Computed values

Q: What does r2SCAN meta-GGA give for Sr<sub>4</sub>AlSn<sub>3</sub> (Pmm2, No. 25)?
A: The Sr 4d PDOS at E<sub>F</sub> (states/eV/Sr atom) is 0.27, the Al 3p PDOS at E<sub>F</sub> (states/eV/Al atom) is 0.47, the Sn 5s PDOS at E<sub>F</sub> (states/eV/Sn atom) is 0.011 and the Sn 5p PDOS at E<sub>F</sub> (states/eV/Sn atom) is 0.16.

Q: What does r2SCAN meta-GGA give for Sr2Au2Pb (Cmmm)?
A: The calculated E<sub>g</sub> (with SOC) is 0.00 eV.

Task: estimate the r2SCAN meta-GGA result for ScZr<sub>2</sub>Ni<sub>9</sub> (P4/mmm, No. 123).
Answer: average interband contribution to Im(ε) in the 800–2500 nm range 15

Q: What does r2SCAN meta-GGA give for Nb<sub>2</sub>Rh<sub>9</sub>Pd (P4/mmm, No. 123)?
A: The L* (CIELAB colour) is 86, the redness (a*) is -1, the CIE b* is 3 and the metric chroma C*<sub>ab</sub> is 3.